First-principles data

[ωB97M-V/SMD//B3LYP-D4] splitting of the Si-H bond of the SiGe model compound Si(GeH3)F2-H by the F⁻ anion in water, plus 3 explicit H2O, etchant conc. 1 M, proceeding associatively on a path other than the lowest found (remark: this method missed its lab check; rough, as a constrained structure stands in for a saddle): Δ‡G at 25 °C (greatest increase from the reactants or any preceding local minimum) = 84.1 kJ mol⁻¹
[r2SCAN] interstitial F in amorphous In-Ga oxide (In:Ga = 2:1), charge -1, as a fluoride ion, with F bonded to In at 2.12 Å, In at 2.29 Å, In at 2.38 Å (remark: a learned potential made the glass): highest harmonic vibrational frequency of the defect atoms (host fixed) = 399 cm⁻¹, net atomic charge of that F from Bader analysis = -0.81 e
[ωB97M-V//ωB97X-D3(BJ)] dissociation of an isolated MoF5(NCO) molecule into MoF4(NCO) and F⁻ upon capture of a free electron (remark: not checked against measurements): 0 K thermochemical threshold energy = 0.04 eV
[r2SCAN] IrAl in Pm-3m, Ge_Ir at the (110) APB, 1/2[1-11] translation, with the structure then moved off ideal parallel to the fault plane (remark: not checked against measurements): ΔE_seg (site adjacent to the fault plane, nearest position, negative = segregation favored) = -1.139 eV
[r2SCAN ΔSCF on r2SCAN+rVV10 geometries] bare TiN(100) surface, C atom (bonded to 3 H and C) of intact adsorbed SiMe3(OEt), surface concentration Γ = 0.86 nm⁻² (remark: not checked against measurements; the hole is probably overscreened in this small cell): core-level C 1s binding-energy shift (relative to C bonded to 3 H and C in gaseous SiMe3(OEt), after adding the adsorbate-free surface's work function) = -1.35 eV, final-state (screening) part of the C 1s shift (relative to C bonded to 3 H and C in gaseous SiMe3(OEt), after adding the adsorbate-free surface's work function) = -2.07 eV
[r2SCAN+rVV10] otherwise H-covered Ge(001) with a (2×1) reconstruction, reaction Si2H6(g) → Si2H5* + H* (dissociative adsorption; Si2H5 goes to the Ge atom and H to the Sn atom) at the two atoms of one dimer (bare Ge and bare Sn), 2.56 nm² simulation cell (remark: not checked against measurements): ΔE_ads before reaction (negative if bound) = -0.46 eV, ΔE_rxn from the separated reactants to the product = -1.37 eV
[B2GP-PLYP-D3(BJ)//ωB97X-D3(BJ)] gas-phase ion-pair formation e⁻ + MoO(NMe2) → Mo(NMe2)⁺ + O⁻ + e⁻ (remark: not checked against measurements): 0 K thermochemical threshold energy = 11.67 eV
[RPBE ΔSCF on r2SCAN+rVV10 geometries] Ir(111) surface with a 1/4 ML (2×2) oxygen overlayer in fcc hollow sites, Ta atom (bonded to 5 N) of intact adsorbed Ta(NMe2)5, surface concentration Γ = 0.98 nm⁻² (remark: its lab check passed, but had no case like this; its calibration, in a metal, may not carry over; at best metastable, as a reacted form is lower; less sure for a transition metal in a compound): tantalum 4f7/2 electron binding energy below the Fermi level after calibration against a single experimental peak = 24.15 eV
[r2SCAN] α-TeO2 in P41212, Mo on Te's site: shortest Mo–O separation, defect charge +2 = 1.71 Å, displacement of Mo from the lattice site in charge state +2 = 0.15 Å, shortest Mo–O separation, defect charge 0 = 1.69 Å, displacement of Mo from the lattice site in charge state 0 = 0.24 Å, shortest Mo–O separation, defect charge -1 = 1.72 Å, displacement of Mo from the lattice site in charge state -1 = 0.12 Å
[r2SCAN] the coincidence interface of Cu(111) with two sheets of graphene, matched at 12:13 surface cells, rotated by 16.1°, graphene strained by -1.5% and -1.5% (remark: this method missed its lab check; an idealized interface): thermodynamic work of adhesion = 0.11 J/m2
[transition-state theory on r2SCAN+rVV10] bare ruthenium(0001), reaction Ru(EtCp)(dmpd) → C14H19Ru* + H* (by C-H scission; Ru(EtCp)(dmpd) = (2,4-dimethylpentadienyl)(ethylcyclopentadienyl)ruthenium) at a full inhibitor layer of butanal (bound by butanal → C4H7O* + ½ H2; 3.8 per nm²), less one molecule per cell,, 1.57 nm² periodic slab, gas held at 10 Pa (remark: not checked against measurements; assumes that the H is carried off; with estimated vibrations): log10 of the site-normalized net reaction rate in s⁻¹ at 150 °C, with competing channels neglected = 2.9, log10 of the site-normalized net reaction rate in s⁻¹ at 250 °C, with competing channels neglected = 2.2, log10 of the site-normalized net reaction rate in s⁻¹ at 350 °C, with competing channels neglected = 1.7
[optB88-vdW//rev-vdW-DF2] the reaction CoCl* → Co* + Cl* on Si-terminated CoSi2(111) (remark: this method puts whole depositions too far uphill): ΔE of reaction with adsorbates at infinite separation = 0.01 eV
[r2SCAN-D4/SMD//B3LYP-D4 with no outer waters and a literature proton hydration energy] the aqueous equilibrium [MoO(OH)3(H2O)] + Cl⁻ + H⁺ ⇌ [MoOCl(OH)2(H2O)2] (remark: not checked against measurements, and ωB97M-V/SMD's mean absolute error on binding constants is 8.1 log units): log K at 25 °C = 8.8
[LC-ωPBE-D3(BJ)/SMD//B3LYP-D4] attack by HF(aq) on the SiON model cluster Si(NH2)3-OSiH3 with rupture of the Si–O bond, with 3 extra explicit water molecules and 1 M etchant, via an associative route (remark: this method missed its lab check; the change with temperature is unreliable; probably overstates the barrier, as another protonated group would leave first): base-10 logarithm of the per-bond Eyring rate in s⁻¹ at 80 °C and an etchant concentration of 1 mol L⁻¹ = 2.2
[r2SCAN-D4//PBE0-D3(BJ)] gas-phase reaction GaH3(NHMe2) → GaH3 + HNMe2 (remark: this method missed its lab check): bond-breaking enthalpy at 298 K = 109.3 kJ mol⁻¹
[r2SCAN] amorphous InGaZnO_x (In/Ga/Zn molar ratio 4/2/3), Zn atom (bonded to 4 O; 2.35 Å from the defect) at interstitial H (charge +1; as a hydroxyl; nearest metals Zn at 2.3 Å, Zn at 2.6 Å, Zn at 2.7 Å, In at 2.8 Å and In at 2.8 Å) (remark: not checked against measurements; a learned potential made the glass; without the cell's charged background, about 0.2 eV higher per unit of positive charge; with the core hole its sign may differ): Zn 1s XPS binding energy shift (initial-state approximation) referenced to the mean of all Zn sites in the defect-free film = 0.40 eV, initial-state Zn 1s core-level shift (CLS) from the same atom's binding energy in the pristine structure = 0.29 eV